{"formula": "(100) face of bare copper", "case": "ordered monolayer of the thiol C11H24S (R-SH → RS* + ½ H2, R = undecyl)", "xc": "rev-vdW-DF2", "remark": "this kind of calculation missed its lab check; without the metal adatoms that real thiolates bind", "surface coverage that minimizes the energy per molecule (out of 3.94, 4.51 and 5.26) [molecules/nm²]": 3.94}
{"formula": "(0001) face of bare cobalt", "case": "ordered monolayer of the phosphonic acid C4H11O3P (R-PO(OH)2 → RPO3* + H2, R = butyl)", "xc": "optB88-vdW on rev-vdW-DF2 geometries", "remark": "this kind of calculation missed its lab check", "surface coverage that minimizes the energy per molecule (out of 3.17, 3.81 and 4.76) [molecules/nm²]": 4.76}
{"formula": "bare anatase TiO2(101)", "case": "ordered monolayer of the alcohol C18H38O (R-OH → RO* + H*, R = octadecyl, H* on a surface anion)", "xc": "BEEF-vdW on rev-vdW-DF2 geometries", "remark": "this kind of calculation missed its lab check; at one density or more, protons moved, so the layer isn't quite the equation's product", "surface coverage that minimizes the energy per molecule (out of 2.58, 3.45 and 5.17) [molecules/nm²]": 3.45}
{"formula": "clean monoclinic HfO2(001)", "case": "ordered monolayer of the sulfonic acid C12H26O3S (R-SO3H → RSO3* + H*, R = dodecyl, H* on a surface anion)", "xc": "rev-vdW-DF2", "remark": "this kind of calculation missed its lab check; at one density or more, includes a rearrangement of the surface", "packing density with the lower energy per molecule (2.53 vs. 3.79) [molecules/nm²]": 2.53}
{"formula": "(110) face of bare molybdenum", "case": "ordered monolayer of the amine C18H39N (R-NH2 → RNH2*, R = octadecyl)", "xc": "rev-vdW-DF2", "remark": "this kind of calculation missed its lab check", "surface coverage that minimizes the energy per molecule (out of 3.58, 4.09 and 4.77) [molecules/nm²]": 3.58}
{"formula": "(0001) face of bare ruthenium", "case": "ordered monolayer of the phosphonic acid C11H26NO3P (R-PO(OH)2 → RPO3H* + ½ H2, R = 11-aminoundecyl)", "xc": "rev-vdW-DF2", "remark": "this kind of calculation missed its lab check", "surface coverage that minimizes the energy per molecule (out of 3.17, 3.97 and 4.54) [molecules/nm²]": 4.54}